When rhombohedral ordered Si0.5Ge0.125Sn0.375 [R3m, no. 160] is calculated with PET-MAD-S 1.6 (machine-learned potential), the elastic stiffness constant C44 is 28.69 GPa.
We ran PET-MAD-S 1.6 (machine-learned potential) on WMo3N4 [P-6m2] and found that its elastic stiffness constant C44 is 174.7 GPa.
When tetragonal HfSiSe (hafnium silicon selenide) [P4/nmm, no. 129] is calculated with PET-MAD-S 1.6+D3(BJ) (machine-learned potential), the elastic stiffness constant C44 is 92.57 GPa, the Poisson's ratio (Voigt–Reuss–Hill average) is 0.208, the v_L (polycrystal) is 4.768 km s⁻¹, the isotropic aggregate V_S is 2.895 km s⁻¹ and the θ_D from the mean sound velocity is 363.4 K.
We ran PET-OMat-S (machine-learned potential) on trigonal ordered In0.5Ga0.5Sb [P3m1, no. 156] and found that its elastic stiffness constant C44 is 17.81 GPa, its Poisson's ratio (Voigt–Reuss–Hill average) is 0.272, its empirically predicted hardness H_V is 3.152 GPa, its v_L (polycrystal) is 3.537 km s⁻¹, its isotropic aggregate V_S is 1.980 km s⁻¹ and its θ_D from the mean sound velocity is 203.8 K.
We ran SevenNet-l3i5 (machine-learned potential) on rhombohedral BiFe2O6Ti [R3, no. 146] and found that its elastic stiffness constant C44 is 16.83 GPa, its Poisson's ratio (Voigt–Reuss–Hill average) is 0.391, its v_L (polycrystal) is 5.213 km s⁻¹, its isotropic aggregate V_S is 2.210 km s⁻¹ and its θ_D from the mean sound velocity is 323.1 K.
When tetragonal C3Ta2W [I4/mmm, no. 139] is calculated with PET-OMat-S (machine-learned potential), the elastic stiffness constant C44 is 134.9 GPa.
We ran SevenNet-l3i5 (machine-learned potential) on rhombohedral B4In3LaO12 [R32, no. 155] and found that its elastic stiffness constant C44 is 32.18 GPa.
When rhombohedral As3Ga7P4 [R3, no. 146] is calculated with GFN1-xTB (tight binding), the elastic stiffness constant C44 is 28.62 GPa, the Poisson's ratio (Voigt–Reuss–Hill average) is 0.286, the empirically predicted hardness H_V is 4.809 GPa, the v_L (polycrystal) is 4.968 km s⁻¹, the isotropic aggregate V_S is 2.722 km s⁻¹ and the θ_D from the mean sound velocity is 317.3 K.